crystal & symmetry & case & functional & nearest-neighbour F–P distance, charge state +1 [Å] & nearest-neighbour F–In distance, charge state -1 [Å] \\
\hline
zinc blende InP & F-43m & interstitial fluorine & HSE06 & 1.71 & 2.40 \\